Calculated properties

crystal & symmetry & case & functional & result \\
\hline
reidite (zirconium silicate) & I4$_1$/a & Br incorporated on the O sublattice, site fraction 1/16 & LDA & net spin moment of the cell 0.997 μB; largest spin moment on one atom 0.458 μB \\
K2Na2SeTe & P4mm & S substituting for Te, 1 in 8 & GGA-PBEsol & calculated widest gap near the Fermi level 1.893 eV; calculated gap between filled and empty levels 1.893 eV \\
rubidium lithium vanadium sulfide (Rb$_2$LiVS$_4$) & Fddd & (010)-oriented surface, 16.3-Å-thick slab & HISS & electron affinity 3.44 eV \\
lanthanum indium telluride (La$_5$InTe$_4$) & I4/m & P incorporated on the Te sublattice, site fraction 1/16 & r²SCAN & density of states within about 0.4 eV of the Fermi level 0.468 states/eV per atom \\